## Dy12Ti2Si10O41 in C2/m
DFT (r2SCAN) results
shear elastic modulus: 57 GPa
Young's modulus E: 150 GPa

## CaY5RuIr3Ge2Si4 (100) surface in Cm
DFT (r2SCAN) results
γ_surf: 1.07 J/m^2